Relaxed structures from a DFT study of one NH3 molecule in amorphous GeS2

They can include metastable forms, forms that only their symmetry keeps from distorting, and reference structures, such as a clean host or a free molecule. Many lattices were held, and may come from another functional. Learned potentials proposed many of the starting structures, and made any amorphous part.

A cell of the film with one added NH3 (34 Ge, 3 H, 1 N and 68 S atoms), relaxed in r2SCAN+rVV10:
106
Lattice="14.6854 0.0583 -0.0755 0.0581 14.6414 -0.42 -0.0757 -0.42 13.9816" pbc="T T T"
Ge 13.692 11.739 -0.247
S 0.61 10.227 0.07
S 7.685 11.211 0.377
Ge 7.749 13.419 0.402
S 9.986 14.142 0.358
S 8.496 6.132 0.582
S 14.608 13.597 0.575
S 11.817 10.972 0.775
Ge 7.752 4.052 0.861
S 3.114 8.929 1.193
Ge 1.651 7.242 1.324
S 9.528 3.061 1.823
Ge 11.045 12.675 1.888
S 5.832 3.967 1.991
S 3.261 12.25 2.019
S 2.405 5.396 2.333
S 5.788 7.702 2.32
Ge 1.164 12.913 2.427
S 7.091 0.123 2.497
Ge 9.135 0.984 2.456
Ge 7.91 7.093 2.51
Ge 8.138 10.678 2.516
S 9.319 8.808 2.664
S 0.019 7.726 2.766
Ge 2.541 10.297 2.873
S 12.363 14.045 2.981
S 9.566 12.115 3.434
S 0.516 11.052 3.494
S 6.338 11.067 3.736
Ge 0.748 5.857 3.766
S 0.943 0.267 3.857
S 13.834 4.376 3.866
S 4.716 14.343 3.887
Ge 6.57 4.417 4.043
Ge 5.522 9.019 4.12
S 8.406 5.665 4.161
Ge 10.637 0.57 4.368
S 3.411 9.384 4.721
S 7.243 2.527 5.035
Ge 2.715 0.384 5.176
S 11.622 2.361 5.204
S 4.866 5.34 5.157
Ge 5.327 1.462 5.515
S 3.356 2.517 5.539
S 1.318 5.911 5.924
S 6.692 8.47 5.902
S 12.01 11.481 5.922
S 9.893 14.4 5.851
Ge 14.196 4.636 6.052
S 10.193 8.254 6.274
S 13.891 8.321 6.418
Ge 6.05 6.452 6.667
S 2.341 13.974 6.66
Ge 12.141 9.373 6.78
S 0.125 2.631 7.008
S 12.273 5.256 7.013
Ge 11.48 1.084 7.069
S 13.391 -0.065 7.318
S 5.011 11.651 7.329
S 8.634 11.317 7.386
S 5.947 0.669 7.488
S 7.884 5.503 7.549
Ge 4.416 13.819 7.525
Ge 12.649 12.634 7.676
Ge 9.429 9.33 8.018
S 3.266 10.973 8.167
S 14.562 11.62 8.367
S 4.977 6.814 8.587
H 12.758 7.041 8.618
S 10.685 2.204 8.776
Ge 11.842 4.11 8.914
S 11.406 9.802 8.985
Ge 0.606 3.153 9.115
S 2.231 4.697 9.241
Ge 9.266 12.421 9.188
S 11.207 13.488 9.173
Ge 7.104 6.632 9.301
S 7.58 13.876 9.441
N 12.91 7.181 9.626
S 7.957 8.67 9.553
H 13.578 7.961 9.714
S 4.218 14.079 9.75
S 1.447 1.255 9.918
S 5.425 3.12 9.958
H 13.376 6.334 9.979
S 10.425 5.262 10.075
Ge 3.626 11.972 10.155
S 13.607 3.932 10.287
S 0.706 8.92 10.615
Ge 0.155 11.115 10.604
Ge 11.181 7.537 10.675
Ge 3.422 3.678 10.824
S 5.404 10.914 11.031
Ge 7.004 12.463 11.059
S 8.979 11.409 11.192
S 7.378 6.052 11.412
S 1.882 12.209 11.529
S 13.005 11.759 11.647
S 2.127 2.072 11.679
Ge 6.138 4.236 11.735
Ge 14.607 8.261 12.547
S 4.161 4.859 12.577
S 12.496 7.853 12.733
S 6.544 13.871 12.753
S 7.323 2.71 12.875
S 1.115 6.367 13.178

A cell of the film with one added NH3 (34 Ge, 3 H, 1 N and 68 S atoms), relaxed in r2SCAN+rVV10:
106
Lattice="14.6854 0.0583 -0.0755 0.0581 14.6414 -0.42 -0.0757 -0.42 13.9816" pbc="T T T"
Ge 13.531 11.826 -0.222
S 9.708 14.332 0.03
S 0.236 10.096 0.103
S 7.715 11.164 0.475
S 11.467 11.278 0.521
Ge 7.705 13.419 0.454
S 14.591 13.654 0.493
S 8.136 6.006 0.588
Ge 7.536 3.89 1.033
S 3.088 9.071 0.996
Ge 1.659 7.359 1.141
S 3.302 12.351 1.902
S 9.367 3.059 2.037
S 2.49 5.536 2.132
Ge 9.197 0.855 2.302
S 5.674 3.859 2.27
Ge 1.213 13.042 2.31
Ge 7.741 6.981 2.548
S 5.637 7.635 2.492
S 0.029 7.748 2.619
Ge 8.067 10.623 2.585
Ge 11.447 11.841 2.642
S 7.186 -0.016 2.699
S 9.176 8.69 2.666
Ge 2.586 10.386 2.725
H 12.884 9.745 2.762
S 12.506 13.615 3.338
N 12.242 10.187 3.433
S 0.572 11.18 3.373
Ge 0.842 5.893 3.593
H 11.479 9.518 3.608
S 9.483 11.998 3.619
S 14.034 4.316 3.674
S 0.983 0.367 3.779
S 6.258 11.045 3.789
S 4.696 14.341 3.956
Ge 10.715 0.398 4.233
S 8.331 5.658 4.233
Ge 5.432 9.019 4.232
Ge 6.513 4.36 4.261
H 12.77 10.274 4.325
S 3.277 9.434 4.624
S 11.841 2.196 4.935
Ge 2.699 0.434 5.188
S 7.249 2.502 5.248
S 4.867 5.341 5.425
Ge 5.337 1.42 5.634
S 3.395 2.535 5.612
S 1.336 6.064 5.755
Ge 14.3 4.688 5.863
S 6.455 8.588 6.142
S 13.771 8.776 6.058
S 9.754 -0.077 6.209
S 11.571 11.651 6.358
S 10.126 8.307 6.53
S 12.421 5.487 6.716
S 2.202 14.099 6.688
Ge 11.392 1.274 6.935
S 0.187 2.724 6.923
Ge 6.109 6.488 6.864
Ge 12.039 9.498 6.955
S 4.776 11.636 7.277
S 8.095 5.654 7.445
S 13.212 0.147 7.597
S 5.889 0.532 7.588
Ge 4.247 13.8 7.583
S 8.508 11.105 7.895
Ge 12.463 12.857 7.96
S 3.069 10.905 8.154
S 10.49 2.661 8.403
Ge 9.476 9.169 8.457
S 14.484 11.961 8.48
Ge 11.884 4.398 8.599
S 5.264 6.626 8.934
Ge 0.619 3.34 9.02
S 2.225 4.903 9.192
S 11.577 9.565 9.25
Ge 7.435 6.326 9.454
Ge 9.116 12.427 9.549
S 10.987 13.627 9.464
S 10.706 5.894 9.683
S 7.4 13.841 9.722
Ge 12.651 7.265 9.804
S 3.992 13.98 9.804
S 1.442 1.504 9.99
S 5.138 2.79 10.085
S 13.534 4.102 10.08
S 8.303 8.278 10.124
Ge 3.518 11.834 10.162
S 0.51 8.996 10.448
Ge 0.079 11.191 10.645
Ge 3.332 3.871 10.84
S 5.334 10.727 10.858
S 7.973 4.949 11.119
Ge 6.771 12.371 11.278
S 8.805 11.42 11.54
Ge 6.117 3.918 11.726
S 12.921 11.842 11.667
S 1.875 12.037 11.673
S 1.87 2.451 11.772
S 12.351 7.686 12.123
S 4.36 5.169 12.359
Ge 14.425 8.293 12.354
S 1.013 6.454 13.031
S 6.02 13.531 13.027
S 6.904 2.38 13.171

A cell of the film with one added NH3 (34 Ge, 3 H, 1 N and 68 S atoms), relaxed in r2SCAN+rVV10:
106
Lattice="14.6854 0.0583 -0.0755 0.0581 14.6414 -0.42 -0.0757 -0.42 13.9816" pbc="T T T"
Ge 13.55 11.712 -0.198
S 0.364 10.079 0.044
S 8.08 5.98 0.544
S 7.686 11.1 0.464
Ge 7.815 13.29 0.557
S 10.02 14.029 0.584
S 14.467 13.551 0.685
Ge 7.404 3.89 0.921
S 11.789 10.898 0.983
Ge 1.556 7.217 1.12
S 3.034 8.903 1.137
S 9.299 2.94 1.737
S 2.354 5.339 2.036
S 3.137 12.188 2.075
Ge 10.988 12.566 2.127
S 5.596 3.761 2.205
S 7.11 14.56 2.248
Ge 7.702 6.933 2.53
S 5.581 7.537 2.456
S 14.603 7.655 2.502
Ge 1.036 12.828 2.514
Ge 9.033 0.922 2.586
Ge 8.059 10.539 2.615
S 9.159 8.614 2.675
Ge 2.423 10.19 2.856
S 12.272 13.948 3.25
Ge 0.735 5.733 3.522
S 0.385 10.916 3.475
S 9.478 11.936 3.614
S 13.901 4.184 3.699
S 6.208 10.953 3.744
S 0.855 0.144 4.026
S 4.621 14.188 4.016
S 8.311 5.503 4.132
Ge 6.466 4.257 4.189
Ge 5.381 8.923 4.2
Ge 10.549 0.572 4.503
S 3.266 9.34 4.744
S 7.195 2.367 5.145
S 11.525 2.413 5.228
Ge 2.646 0.255 5.341
S 4.844 5.217 5.385
Ge 5.282 1.29 5.647
S 3.332 2.385 5.675
S 1.354 5.882 5.658
Ge 14.266 4.595 5.866
S 6.559 8.454 6.002
S 11.85 11.533 6.02
S 13.941 8.464 6.073
S 10.245 8.195 6.293
S 9.701 -0.122 6.443
Ge 12.193 9.372 6.697
S 12.423 5.409 6.796
Ge 6.13 6.389 6.769
S 2.252 13.916 6.859
S 0.143 2.65 6.969
Ge 11.34 1.254 7.167
S 8.106 5.529 7.355
S 13.22 0.084 7.487
S 5.924 0.464 7.59
S 8.683 11.035 7.57
Ge 12.514 12.722 7.738
S 4.805 11.547 7.775
Ge 4.312 13.736 7.778
Ge 9.587 9.083 8.187
S 14.436 11.759 8.37
Ge 11.906 4.372 8.714
S 10.563 2.569 8.755
S 5.292 6.618 8.825
S 3.12 11.051 8.811
Ge 0.608 3.345 9.027
S 11.642 9.536 9.022
S 2.17 4.961 9.097
Ge 7.477 6.337 9.321
Ge 9.223 12.263 9.305
S 11.072 13.473 9.281
S 7.479 13.64 9.502
S 10.737 5.941 9.692
Ge 12.706 7.308 9.744
S 8.3 8.335 9.845
S 5.146 2.96 9.931
S 1.503 1.544 9.99
S 4.178 14.233 9.964
S 13.586 4.122 10.166
S 0.61 9.035 10.458
Ge 14.616 11.232 10.518
Ge 3.332 3.992 10.732
Ge 3.538 12.253 10.774
S 7.995 5.062 11.069
Ge 7.046 12.298 11.22
S 9.011 11.235 11.302
S 5.339 10.932 11.401
Ge 6.092 4.089 11.588
S 1.959 2.533 11.742
S 12.764 11.696 11.721
S 1.452 12.367 11.655
S 12.381 7.781 12.064
S 4.342 5.343 12.214
Ge 14.477 8.287 12.314
N 3.767 13.31 12.806
S 6.97 13.906 12.8
H 3.164 14.133 12.86
S 6.71 2.485 13.03
S 1.008 6.406 12.964
H 4.734 13.602 12.981
H 3.487 12.659 13.544

A cell of the film with one added NH3 (34 Ge, 3 H, 1 N and 68 S atoms), relaxed in r2SCAN+rVV10:
106
Lattice="14.6854 0.0583 -0.0755 0.0581 14.6414 -0.42 -0.0757 -0.42 13.9816" pbc="T T T"
Ge 13.612 11.959 -0.129
S 0.302 10.21 0.085
S 9.796 14.26 0.507
S 7.584 11.274 0.561
Ge 7.581 13.486 0.586
S 8.088 6.195 0.663
S 14.635 13.736 0.725
S 11.745 11.164 0.88
Ge 7.401 4.11 1.065
Ge 1.545 7.403 1.166
S 3.039 9.075 1.167
S 9.278 3.158 1.888
Ge 10.901 12.816 2.011
S 2.35 5.524 2.073
S 3.253 12.353 2.174
S 5.608 4.01 2.372
Ge 8.941 1.102 2.609
S 5.623 7.749 2.606
S 14.59 7.82 2.551
Ge 1.158 13.013 2.582
S 6.928 0.168 2.702
Ge 7.743 7.147 2.656
Ge 8.05 10.743 2.69
S 9.189 8.838 2.792
Ge 2.49 10.37 2.905
S 12.226 14.201 3.077
S 0.443 11.095 3.487
Ge 0.743 5.907 3.578
S 9.505 12.169 3.597
S 13.933 4.338 3.777
S 6.262 11.161 3.916
S 0.919 0.326 4.081
S 4.672 14.354 4.239
Ge 6.509 4.476 4.346
S 8.348 5.735 4.279
Ge 5.417 9.133 4.344
Ge 10.513 0.736 4.48
S 3.264 9.457 4.795
S 11.513 2.559 5.229
S 7.233 2.57 5.275
Ge 2.674 0.491 5.439
S 4.889 5.439 5.551
S 3.373 2.63 5.679
S 1.352 6.088 5.715
Ge 5.309 1.518 5.797
Ge 14.297 4.761 5.945
S 6.544 8.698 6.193
S 11.904 11.673 6.254
S 9.746 -0.027 6.429
S 10.3 8.404 6.547
S 14.053 8.65 6.498
S 12.431 5.534 6.87
Ge 6.166 6.618 6.931
S 0.225 2.832 7.045
Ge 12.261 9.542 7.002
S 2.246 14.288 7.008
Ge 11.356 1.375 7.153
S 4.929 11.845 7.264
S 13.271 0.261 7.467
S 8.147 5.769 7.506
S 5.876 0.783 7.799
Ge 4.323 13.934 7.835
S 8.701 11.257 7.871
Ge 12.652 12.931 7.881
S 3.322 10.932 8.132
Ge 9.62 9.298 8.437
S 14.68 12.221 8.584
S 10.556 2.667 8.749
Ge 11.908 4.459 8.767
S 5.336 6.771 9.008
Ge 0.647 3.487 9.129
S 2.155 5.158 9.255
S 11.655 9.707 9.311
S 11.218 13.729 9.41
Ge 7.528 6.496 9.507
Ge 9.351 12.552 9.527
S 7.67 14.022 9.668
S 10.685 5.969 9.782
Ge 12.598 7.383 9.913
S 4.13 13.855 10.025
S 8.391 8.458 10.106
S 1.581 1.727 10.155
S 5.051 3.073 10.158
S 13.567 4.184 10.236
Ge 3.694 11.523 10.294
H 4.065 8.748 10.354
S 0.178 9.159 10.416
H 2.434 9.024 10.553
Ge 0.123 11.393 10.739
N 3.373 9.339 10.824
Ge 3.281 4.195 10.927
S 5.73 10.856 10.985
S 7.986 5.13 11.202
Ge 7.04 12.601 11.243
S 9.059 11.633 11.563
S 1.991 12.06 11.74
Ge 6.058 4.22 11.759
H 3.457 9.206 11.834
S 13.003 12.137 11.796
S 1.868 2.768 11.916
S 12.244 7.811 12.247
S 4.35 5.553 12.37
Ge 14.316 8.42 12.398
S 6.3 13.858 12.945
S 1.001 6.623 12.992
S 6.682 2.639 13.221

A cell of the film with one added NH3 (34 Ge, 3 H, 1 N and 68 S atoms), relaxed in r2SCAN+rVV10:
106
Lattice="13.7177 0.3392 -0.3942 0.3244 13.7285 0.0822 -0.3886 0.0841 14.7193" pbc="T T T"
S 12.786 9.994 -0.088
S 10.004 8.097 0.093
S 2.245 10.78 0.085
S 13.009 2.24 0.363
Ge 4.956 7.555 0.357
S 2.883 6.689 0.627
S 6.831 6.432 0.692
S 10.298 4.521 0.903
Ge 8.599 13.349 0.902
S 2.649 0.454 1.133
Ge 8.544 3.137 1.154
S 13.094 6.607 1.254
Ge 11.907 8.518 1.251
S 9.491 11.385 1.325
S 4.418 3.55 1.445
S 9.671 1.207 1.512
S 6.277 0.22 1.619
S 5.207 9.362 1.647
Ge 0.526 0.312 1.794
Ge 3.437 5.362 2.298
S 13.886 12.528 2.327
S 11.095 3.941 2.704
S 7.522 3.787 3.06
Ge 11.574 13.269 3.098
H 1.104 2.412 3.174
S 9.262 6.899 3.305
S 11.874 9.29 3.335
N 0.894 1.426 3.391
S 1.747 4.573 3.541
Ge 0.363 6.324 3.65
S 4.914 6.38 3.632
H 1.697 1.037 3.9
Ge 9.353 4.753 3.882
Ge 6.747 13.901 3.92
H 0.057 1.387 4.02
S 1.559 8.153 4.111
S 4.619 1.46 4.175
S 6.162 11.802 4.325
S 11.846 1.381 4.51
Ge 11.014 7.575 4.498
S 10.672 11.667 4.668
S 12.707 6.172 4.949
S 8.155 0.923 4.997
Ge 3.525 7.528 5.017
S 3.802 9.763 5.514
Ge 9.522 12.877 6.045
S 9.631 4.463 6.077
S 6.79 6.938 6.226
Ge 12.378 0.379 6.381
Ge 4.658 1.77 6.368
S 0.313 12.039 6.392
S 10.147 8.182 6.466
Ge 6.249 11.863 6.526
S 2.491 2.224 6.651
S 6.115 3.474 6.719
S 3.29 6.228 6.825
Ge 8.843 6.401 6.904
S 4.889 10.152 7.207
Ge 5.376 5.52 7.254
S 8.287 11.459 7.291
S 10.837 13.744 7.611
S 5.887 13.84 7.636
S 13.315 1.724 7.94
Ge 1.036 11.579 8.433
Ge 1.794 1.106 8.466
S 1.614 9.431 8.575
S 2.854 12.777 8.89
S 13.361 4.982 9.057
S 9.045 6.364 9.125
S 10.329 3.179 9.179
S 5.338 5.887 9.461
S 12.073 8.445 9.466
S 13.175 11.956 9.645
S 2.628 2.453 10.024
Ge 7.362 5.278 10.163
Ge 0.071 9.492 10.19
S 7.121 3.055 10.431
Ge 11.97 3.935 10.448
Ge 13.003 6.681 10.449
S 9.481 13.748 10.496
Ge 9.163 2.22 10.796
S 12.89 2.07 11.283
S 1.293 6.979 11.618
S 11.608 5.631 11.862
Ge 2.27 1.75 12.114
S 7.804 6.286 12.124
S 0.881 8.915 12.185
S 9.472 10.681 12.259
S 1.627 13.479 12.421
Ge 9.697 12.88 12.528
S 4.397 5.267 12.691
S 9.852 2.812 12.856
Ge 11.156 8.98 12.976
Ge 11.719 1.631 13.14
S 4.278 1.739 13.106
S 4.38 8.646 13.101
S 1.423 3.479 13.283
S 7.811 13.613 13.442
S 11.682 13.18 13.493
Ge 6.425 5.289 13.556
S 4.789 12.27 13.817
Ge 3.526 3.654 13.98
S 6.872 3.175 14.065
Ge 2.681 12.839 14.254
Ge 8.143 10.137 14.366
Ge 4.001 10.332 14.494

A cell of the film with one added NH3 (34 Ge, 3 H, 1 N and 68 S atoms), relaxed in r2SCAN+rVV10:
106
Lattice="13.7177 0.3392 -0.3942 0.3244 13.7285 0.0822 -0.3886 0.0841 14.7193" pbc="T T T"
H 7.06 9.58 0.049
S 10.127 7.872 0.076
S 13.1 9.795 0.202
S 2.061 11.067 0.196
S 13.055 2.501 0.306
Ge 4.73 7.607 0.335
S 6.71 6.645 0.561
S 2.724 6.676 0.705
S 10.111 4.464 0.837
Ge 8.408 2.888 1.072
Ge 8.946 13.211 1.111
S 2.641 0.646 1.288
S 4.521 3.635 1.304
S 13.075 6.333 1.302
Ge 12.005 8.258 1.349
S 9.579 11.069 1.543
S 5.039 9.431 1.619
S 6.869 13.785 1.677
S 10.131 0.852 1.841
Ge 3.398 5.269 2.286
S 13.718 12.753 2.283
Ge 0.559 0.928 2.374
S 10.963 3.89 2.611
S 7.352 3.795 3.029
S 9.221 6.818 3.327
Ge 11.878 13.435 3.27
S 11.863 9.098 3.387
S 1.751 4.304 3.453
S 4.882 6.33 3.589
Ge 0.394 6.048 3.697
Ge 9.206 4.63 3.802
Ge 6.774 13.879 3.889
S 4.635 1.398 4.078
S 1.481 7.96 4.148
S 6.185 11.763 4.244
S 10.748 11.83 4.427
S 12.015 1.493 4.54
Ge 11.011 7.349 4.506
S 8.144 0.963 4.997
S 12.685 5.913 4.954
Ge 3.495 7.422 4.988
S 3.768 9.666 5.505
Ge 9.539 12.925 5.936
S 9.583 4.343 6.014
S 6.771 6.819 6.163
Ge 4.648 1.661 6.278
Ge 12.446 0.388 6.39
Ge 6.272 11.775 6.437
S 0.36 12.025 6.398
S 2.463 2.041 6.521
S 10.195 8.004 6.472
S 6.089 3.335 6.77
S 3.263 6.09 6.77
Ge 8.818 6.263 6.85
S 8.38 11.367 7.069
Ge 5.355 5.408 7.197
S 4.93 10.058 7.151
S 10.863 13.674 7.543
S 5.884 13.725 7.561
S 13.331 1.693 7.977
Ge 1.826 1.105 8.433
Ge 1.038 11.614 8.459
S 1.505 9.423 8.674
S 2.848 12.765 8.976
S 10.326 3.132 9.093
S 13.336 5.154 9.108
S 9.026 6.316 9.066
S 5.299 5.834 9.389
S 11.845 8.534 9.54
S 13.094 12.062 9.609
Ge 13.554 9.923 9.723
S 2.605 2.514 9.94
Ge 7.329 5.299 10.115
S 7.13 3.071 10.368
Ge 11.926 3.952 10.376
Ge 12.766 6.75 10.535
S 9.432 13.717 10.523
Ge 9.167 2.233 10.765
S 12.891 2.156 11.231
S 11.388 5.587 11.826
S 7.668 6.482 11.999
Ge 2.242 1.845 12.056
S 0.873 7.156 12.119
S 0.57 9.192 12.248
S 9.958 10.667 12.37
S 1.616 13.59 12.455
S 4.244 5.477 12.628
Ge 9.935 12.989 12.552
S 9.795 2.783 12.835
S 4.272 1.863 12.98
Ge 12.075 8.92 12.963
S 4.005 8.772 13.119
Ge 11.809 1.83 13.194
S 1.402 3.585 13.205
H 7.037 9.127 13.234
Ge 6.311 5.448 13.441
S 11.905 13.305 13.438
H 6.89 10.765 13.534
S 8.074 13.451 13.653
S 6.812 3.396 13.866
Ge 3.519 3.763 13.871
N 7.228 9.871 13.918
S 4.676 12.339 13.871
Ge 9.152 10.053 14.376
Ge 2.6 13.126 14.403
Ge 3.735 10.477 14.54

A cell of the film with one added NH3 (34 Ge, 3 H, 1 N and 68 S atoms), relaxed in r2SCAN+rVV10:
106
Lattice="13.7177 0.3392 -0.3942 0.3244 13.7285 0.0822 -0.3886 0.0841 14.7193" pbc="T T T"
Ge 4.305 10.204 0.006
S 10.089 8.066 0.079
S 13.095 2.596 0.244
S 12.827 10.061 0.173
S 2.185 10.773 0.321
Ge 4.921 7.45 0.468
S 2.872 6.529 0.692
S 6.862 6.401 0.771
S 10.297 4.474 0.964
Ge 8.68 13.175 0.963
Ge 8.624 3.055 1.273
S 9.384 11.169 1.333
S 2.546 0.444 1.434
S 13.01 6.611 1.353
Ge 11.871 8.548 1.41
S 9.924 1.055 1.458
S 4.483 3.452 1.49
S 6.479 0.413 1.64
S 5.143 9.204 1.821
S 13.283 13.037 2.188
Ge 0.482 1.061 2.367
Ge 3.37 5.171 2.357
S 11.148 3.92 2.739
S 7.593 3.663 3.143
Ge 11.624 13.817 3.319
S 9.263 6.826 3.4
S 1.614 4.335 3.461
S 11.755 9.282 3.517
S 4.856 6.147 3.727
Ge 0.364 6.165 3.699
Ge 6.386 0.259 3.849
Ge 9.405 4.693 3.967
S 4.566 1.482 4.196
S 1.553 8 4.183
S 6.156 11.859 4.216
S 10.485 12.139 4.224
Ge 11.023 7.486 4.602
S 11.865 1.714 4.663
S 12.709 6.072 5.027
S 8.035 1.078 5.122
Ge 3.527 7.394 5.056
S 3.901 9.651 5.376
Ge 9.44 13.023 5.979
S 9.64 4.377 6.161
S 6.79 6.847 6.296
S 0.227 12.061 6.294
Ge 12.384 0.414 6.414
Ge 4.629 1.729 6.396
Ge 6.229 11.833 6.419
S 10.167 8.064 6.579
S 2.47 2.179 6.684
S 6.089 3.409 6.844
S 3.294 6.218 6.948
Ge 8.834 6.311 6.997
S 8.334 11.396 7.04
S 4.908 10.11 7.111
Ge 5.365 5.466 7.364
S 10.828 13.642 7.578
S 5.857 13.743 7.618
S 13.315 1.678 7.997
Ge 0.96 11.544 8.341
Ge 1.815 1.04 8.485
S 1.491 9.387 8.464
S 2.811 12.674 8.804
S 13.463 5.033 9.101
S 10.407 3.175 9.175
S 9.033 6.307 9.214
S 12.033 8.429 9.547
S 5.357 5.846 9.572
S 13.133 11.963 9.577
S 2.682 2.306 10.077
Ge 0.019 9.498 10.153
Ge 7.375 5.187 10.26
S 7.172 2.965 10.432
Ge 12.071 3.923 10.444
Ge 13.038 6.696 10.523
H 7.664 8.971 10.548
S 9.57 13.73 10.542
Ge 9.248 2.209 10.796
H 6.836 10.347 10.871
H 6.17 8.886 11.22
N 7.042 9.412 11.226
S 12.977 2.06 11.256
S 1.298 7.073 11.72
S 11.663 5.584 11.892
Ge 2.315 1.628 12.19
S 7.897 6.145 12.227
S 0.891 9.048 12.153
S 9.78 10.709 12.275
Ge 9.899 12.914 12.588
S 1.679 13.383 12.594
S 9.904 2.836 12.826
S 4.511 5.16 12.774
Ge 11.412 9.02 13.128
S 4.337 1.624 13.161
Ge 11.85 1.773 13.189
S 1.52 3.435 13.273
S 4.249 8.619 13.27
S 11.853 13.293 13.526
S 7.964 13.563 13.512
Ge 6.509 5.197 13.682
Ge 3.595 3.539 14.03
Ge 8.195 10.042 14.113
S 4.761 12.222 14.149
S 6.937 3.051 14.203
Ge 2.626 12.877 14.569

A cell of the film with one added NH3 (34 Ge, 3 H, 1 N and 68 S atoms), relaxed in r2SCAN+rVV10:
106
Lattice="13.7177 0.3392 -0.3942 0.3244 13.7285 0.0822 -0.3886 0.0841 14.7193" pbc="T T T"
Ge 9.646 10.458 -0.081
S 13.1 2.57 0.119
S 10.123 8.094 0.14
S 12.882 9.988 0.054
Ge 4.844 7.427 0.32
S 2.133 10.838 0.254
S 6.824 6.437 0.625
S 2.819 6.487 0.576
S 10.309 4.393 0.837
Ge 8.455 13.134 1.007
Ge 8.614 3 1.156
S 13.102 6.487 1.232
S 2.577 0.503 1.332
S 4.544 3.482 1.331
Ge 12.003 8.426 1.306
S 9.852 0.942 1.377
S 6.358 0.646 1.468
S 5.083 9.162 1.705
S 8.349 11.159 1.864
S 13.338 13.053 2.043
Ge 3.393 5.148 2.24
Ge 0.498 1.082 2.258
S 11.163 3.86 2.614
S 7.599 3.676 3.011
Ge 11.681 13.818 3.191
S 9.314 6.785 3.28
S 1.693 4.256 3.383
S 11.883 9.195 3.401
Ge 0.41 6.062 3.606
S 4.877 6.149 3.592
Ge 6.211 0.343 3.663
Ge 9.433 4.651 3.846
S 5.715 12.026 4.04
S 4.554 1.753 4.087
S 1.549 7.923 4.084
S 10.704 12.082 4.137
Ge 11.08 7.423 4.481
S 11.896 1.701 4.557
S 7.999 0.997 4.848
S 12.733 5.968 4.912
Ge 3.536 7.357 4.947
S 3.81 9.624 5.283
Ge 9.405 12.952 5.721
S 9.65 4.322 6.04
S 6.821 6.791 6.146
Ge 6.105 11.878 6.201
S 0.196 12.036 6.234
Ge 12.308 0.373 6.32
Ge 4.571 1.761 6.302
S 10.214 8.014 6.448
S 2.387 2.105 6.557
S 8.224 11.283 6.607
S 3.318 6.166 6.83
Ge 8.864 6.268 6.867
S 6.054 3.34 6.953
S 4.86 10.132 6.971
Ge 5.395 5.456 7.272
S 10.69 13.632 7.397
S 5.828 13.748 7.465
S 13.237 1.637 7.91
Ge 0.901 11.537 8.29
Ge 1.744 1.019 8.393
S 1.417 9.377 8.446
S 2.747 12.665 8.781
S 13.433 5.017 9.009
S 10.375 3.113 9.084
S 9.086 6.277 9.081
S 11.942 8.372 9.43
S 5.416 5.933 9.458
S 13.013 11.965 9.469
Ge 13.59 9.839 9.67
S 2.631 2.316 9.948
Ge 7.41 5.216 10.149
Ge 12.042 3.879 10.336
S 7.161 3.003 10.398
Ge 12.968 6.667 10.432
S 9.494 13.699 10.447
Ge 9.219 2.165 10.723
S 12.986 2.039 11.148
S 1.176 7.109 11.707
S 11.614 5.527 11.793
S 10.21 10.599 11.767
Ge 2.308 1.637 12.065
S 7.907 6.205 12.117
S 0.684 9.071 12.106
Ge 10.024 12.73 12.402
S 1.695 13.386 12.493
S 4.52 5.178 12.632
S 9.907 2.758 12.748
Ge 11.54 8.94 12.941
S 4.346 1.633 13.005
H 7.596 9.161 13.003
Ge 11.862 1.711 13.076
S 4.171 8.655 13.149
S 1.527 3.441 13.164
H 6.997 10.68 13.312
S 11.94 13.227 13.381
Ge 6.518 5.214 13.548
S 8.075 13.283 13.473
N 7.461 9.869 13.73
Ge 3.614 3.548 13.88
S 6.963 3.065 14.046
S 4.749 12.213 14.111
H 6.841 9.48 14.448
Ge 2.621 12.923 14.483
Ge 3.835 10.296 14.652
